First-principles data

gas-phase reaction TaCl4(hfac) → TaCl4 + hfac, hfac: hexafluoroacetylacetonato
functional: CCSD(T)//PBE0-D3(BJ)
remark: not checked against measurements
bond strength as the dissociation enthalpy at T = 298 K: 407.1 kJ mol⁻¹

the gas-phase reaction CdF2 → CdF + F
functional: ωB97M-V//PBE0-D3(BJ)
bond strength as the dissociation enthalpy at T = 298 K: 436.0 kJ mol⁻¹
Gibbs free energy of reaction at 298 K and 1 bar: 395 kJ mol⁻¹
Gibbs free energy of reaction at 500 K and 1 bar: 367 kJ mol⁻¹
Gibbs free energy of reaction at 700 K and 1 bar: 338 kJ mol⁻¹

the gas-phase reaction AlBr3(AsH3) → AlBr3 + AsH3
functional: r²SCAN-D4//PBE0-D3(BJ)
remark: this method missed its lab check
bond strength as the dissociation enthalpy at T = 298 K: 58.9 kJ mol⁻¹

gas-phase reaction TiCl3(NMe2) → TiCl3 + NMe2
functional: PBE0-D3(BJ)
remark: not checked against measurements
bond strength as the dissociation enthalpy at T = 298 K: 289.7 kJ mol⁻¹
entropy of reaction at 298 K and 1 bar: 179 J/(mol K)

the gas-phase reaction VOI3 → VOI2 + I
functional: ωB97M(2)//PBE0-D3(BJ)
bond strength as the dissociation enthalpy at T = 298 K: 244.4 kJ mol⁻¹

gas-phase reaction AlHCl2 → AlCl2 + H
functional: ωB97M-V//PBE0-D3(BJ)
remark: not checked against measurements
bond strength as the dissociation enthalpy at T = 298 K: 357.0 kJ mol⁻¹
Gibbs free energy of reaction at 298 K and 1 bar: 322 kJ mol⁻¹
Gibbs free energy of reaction at 500 K and 1 bar: 299 kJ mol⁻¹
Gibbs free energy of reaction at 700 K and 1 bar: 274 kJ mol⁻¹

gas-phase reaction S(OEt)2 → S(OEt) + OEt
functional: CCSD(T)//PBE0-D3(BJ)
remark: not checked against measurements
bond strength as the dissociation enthalpy at T = 298 K: 269.5 kJ mol⁻¹

gas-phase reaction Ir(Me-amd)(C2H4)2 → Ir(C2H4)2 + Me-amd, Me-amd: N,N'-dimethylacetamidinato
functional: ωB97M-V//PBE0-D3(BJ)
remark: not checked against measurements; unsure, as CCSD(T) disagrees
bond strength as the dissociation enthalpy at T = 298 K: 322.8 kJ mol⁻¹
Gibbs free energy of reaction at 298 K and 1 bar: 266 kJ mol⁻¹
Gibbs free energy of reaction at 500 K and 1 bar: 225 kJ mol⁻¹
Gibbs free energy of reaction at 700 K and 1 bar: 184 kJ mol⁻¹

gas-phase reaction W(NtBu)2I2 → W(NtBu)2I + I
functional: ωB97M(2)//PBE0-D3(BJ)
bond strength as the dissociation enthalpy at T = 298 K: 326.8 kJ mol⁻¹

the gas-phase reaction PEt2 → PEt + Et
functional: CCSD(T)//PBE0-D3(BJ)
bond strength as the dissociation enthalpy at T = 298 K: 270.6 kJ mol⁻¹

gas-phase reaction SnMe3(iPr) → SnMe3 + iPr
functional: r²SCAN-D4//PBE0-D3(BJ)
bond strength as the dissociation enthalpy at T = 298 K: 226.8 kJ mol⁻¹

the gas-phase reaction NbF4(OMe) → NbF4 + OMe
functional: r²SCAN-D4//PBE0-D3(BJ)
remark: not checked against measurements
bond strength as the dissociation enthalpy at T = 298 K: 379.8 kJ mol⁻¹